Formula; Symmetry; Theory; N(E) within ~0.2 eV of EF [states/eV per atom]; Shear modulus (VRH average) [GPa]; Young's modulus (Voigt–Reuss–Hill average) [GPa]; Elastic stiffness coefficient c11 [GPa]; Elastic stiffness coefficient c12 [GPa]; Elastic stiffness coefficient c13 [GPa]
AlBSb2; R3m; DFT-PBEsol; 0.059; 38.50; 97.15; 117.3; 35.63; 37.27